Compound	Space group	Case	Functional	Remark	Result
Y3AsP2O12	C222	-	SCAN	doubtful: it includes the strain energy of another functional's geometry	energy of mixing from YPO4 and YAsO4 in the P6222 structure 1.635 meV/atom
Ni5O8	C2/m	-	PBEsol+DMFT	not the ground state	largest lasting moment of a d shell in the paramagnet 1.810 μB; largest instantaneous moment of a d shell 1.887 μB
Hg6BeMgS8	F-43m	-	HSE12	-	hole mass (harmonic mean over directions) 0.396 m_e
Sc2Pd2Sn	P4/mbm	(100) surface, 15.0 Å film	rev-vdW-DF2	-	work function 3.72 eV
RuTa5	Cmmm	-	vdW-DF2	doubtful: it includes the strain energy of another functional's geometry	formation energy -0.11 eV/atom
Li2O (lithium oxide)	P42/mnm	(110) surface plane, 9.1 Å slab	LDA	doubtful: it includes the strain energy of another functional's geometry	surface energy 0.82 J/m2
K2Li2TiS4	P1	-	PBEsol	doubtful	hole mass (harmonic mean over directions) 4.987 m_e
Hf3B2	P4/mbm	-	HISS	-	density of states within about 0.4 eV of the Fermi level 0.662 states/eV per atom
Bi2AgPtO6	R3	neutral O monovacancy (4-fold site), 30-atom simulation cell, with respect to the elemental phases	HSE06	doubtful: it includes the strain energy of another functional's geometry	formation energy 1.41 eV
CuTi6TeSe	P-6	-	HSE06	-	density of states within about 0.4 eV of the Fermi level 0.440 states/eV per atom; energy of mixing from Ti6CuTe2 and Ti6CuSe2 in the P-62m structure 4.937 meV/atom
CrTl2AgCl6 (010)	C2/m	10.3 Å slab	r2SCAN	-	ionization energy 6.85 eV
Rh5IrS8	I-4m2	neutral Rh antisite on the S site (next to 1 Ir and 3 Rh), supercell size: 28 atoms	AM05	-	calculated gap between filled and empty levels 0.000 eV